Computed values

With r²SCAN on r²SCAN+rVV10 geometries, we obtain for a surface O atom (bonded to H and Zr, and to Si of the adsorbate; donating an H bond to Cl; 0.5 Å above the adsorbate-free surface's top heavy atom) beside reacted SiMe3Cl (split into C3H9Si (on O) and Cl (on Zr)) on hydroxylated monoclinic ZrO2(-111), with 4.5 bridging OH per nm² (coverage 0.75 per nm²) (remark: other products may be lower) a Bader charge of O (ground state) of -1.50 e and a Bader charge of O (with the core hole, counting its charge) of -0.91 e.

With HSE06 on r²SCAN+rVV10 geometries, we obtain for 2L WSe₂ (3R, AbA/BcB) (at 4 GPa vertical pressure, sites listed from the bottom up, capitals for anions) (remark: not checked against measurements) a splitting of the top two valence bands at K of 112 meV and a mean electrostatic potential at the upper layer's atoms minus the lower's of -90.2 mV.

With rev-vdW-DF2, we obtain for CHCCH adsorbed on the Mo(110) surface a shortest bond from adsorbate C to surface Mo of 2.12 Å, a C-H bond length within the adsorbate of 1.10 Å and a longest C-C bond length within the adsorbate of 1.46 Å.

With HISS, we obtain for an O vacancy near an interface of the Hf₀.₅Zr₀.₅O₂/SiO₂/Si(001) stack (4.7 Å into the amorphous Hf0.5Zr0.5O2 from interface 3, the second interface of SiO2 with Hf0.5Zr0.5O2, at a site bonded to 2 Hf + 1 Zr) (remark: one site in one model; one charge is only metastable; the glass itself may hold the carrier; includes a wider rearrangement of the stack; not converged with the cell's size; a lower structure may be missing; the same calculation in HSE06 missed its lab check) a transition level above valence band of Si (+2/+1) of 1.48 eV.

Calculations on the reaction O-H* + SiMe3(NMe2) → O-SiMe3* + HNMe2 (first ligand exchange) on α-quartz SiO2(10-10) with 7.6 vicinal silanols per nm² (cell cross-section 1.31 nm² parallel to the surface) with RPBE//r²SCAN+rVV10 (remark: r2SCAN+rVV10 missed its lab check on barriers; a barrierless path may exist; a higher saddle may lie on the way; a lower path may exist; other bonds change too; the saddle covers only a later part of the step) yield a reverse barrier (from the adsorbed products) of 1.92 eV and an overall barrier (largest rise from any state to a later one, desorption included) of 1.43 eV.

With DFT-HSE06, we obtain for a Ga dangling bond (backed by three N) with added F near the interface of SiO2 on the polar faces of Al0.25Ga0.75N (0.6 Å from interface 1 on the Al₀.₂₅Ga₀.₇₅N side, metal-face Al₀.₂₅Ga₀.₇₅N(0001) in contact with SiO₂) (remark: one site in one model; the site was built around H, so may be tight; a lower structure may be missing; the passivant also bonds to other atoms; not checked against measurements) a binding energy (positive if bound) relative to interstitial F 4.8 Å into the Al0.25Ga0.75N (Fermi level at the VBM of Al0.25Ga0.75N) of 0.99 eV, a binding energy (positive if bound) relative to interstitial F 4.8 Å into the Al0.25Ga0.75N (Fermi level at mid-gap of Al0.25Ga0.75N) of 3.32 eV and a binding energy (positive if bound) relative to interstitial F 4.8 Å into the Al0.25Ga0.75N (Fermi level at the CBM of Al0.25Ga0.75N) of 2.68 eV.

Calculations on In-substituted Rh(110) (one host atom replaced in the top layer) with rev-vdW-DF2 yield a height of In above the clean surface's top atoms of 0.39 Å, a displacement of In from the lattice site of 0.39 Å, a distance from In to the nearest Rh of 2.75 Å, a Bader charge of In of 0.53 e and a largest displacement of a host atom of 0.04 Å.

Calculations on the reaction PH2(tBu) → C4H10P* + H* (by P-H scission, with the H going to the surface's N, opening one of the surface's Si-N bonds; PH2(tBu) = (tert-butyl)phosphine) on amorphous Si3N4 with 4.3 NH2 and 4.3 NH per nm² (1.16 nm² cell) with optB88-vdW//r²SCAN+rVV10 (remark: r2SCAN+rVV10 missed its lab check on barriers; its edge-sharing tetrahedra may be unusually reactive; one patch of a glass that a learned potential made; the slab has a lower form) yield an activation barrier (from the adsorbed state) of 1.74 eV and a transition-state energy (relative to the separated reactants) of 1.10 eV.

Calculations on the reaction O-H* + Ru(EtCp)(NC4H4) → O-Ru(NC4H4)* + EtCpH (Ru(EtCp)(NC4H4) = (ethylcyclopentadienyl)(pyrrolyl)ruthenium) on Cu2O(100) with 5.6 bridging OH per nm² (a model of copper's native oxide) (1.43 nm² cell) with r²SCAN+rVV10 yield a length of the new Ru-O bond in the product of 1.94 Å.

With ωB97M-V//r²SCAN+rVV10, we obtain for an inhibitor layer of hexanethiol (bound by HexSH + OH* → C6H13S* + H2O) on non-crystalline HfO₂ with 6.7 surface OH groups per square nanometer (cell footprint 1.19 nm²) (remark: r2SCAN+rVV10 missed its lab check on layers' densities and losses; one patch of a glass that a learned potential made) a reaction energy per added molecule (from 0 to 0.8 per nm²) of -0.45 eV, a reaction energy per added molecule (from 0.8 to 1.7 per nm²) of -0.42 eV, a reaction energy per added molecule (from 1.7 to 2.5 per nm²) of 0.02 eV and a reaction energy per added molecule (from 2.5 to 3.3 per nm²) of -0.09 eV.

Calculations on F substituting for one Ru atom in the top layer of the Al/Ru-terminated RuAl(110) surface (F displaced from the lattice site after relaxation) with rev-vdW-DF2 (remark: this method missed its lab check on pure metals) yield a substitution energy (F taken from gaseous HF minus ½ H2, Ru returned to solid Ru) of -0.92 eV and a segregation energy (from the like site 4.2 Å deep, negative if this site is favored) of -3.25 eV.

Calculations on the gas-phase dissociative ionization e⁻ + HfOI2 → HfOI⁺ + I + 2 e⁻ with PBE0-D3(BJ)//ωB97X-D3(BJ) (remark: not checked against measurements) yield a thermochemical threshold energy at 0 K of 11.04 eV.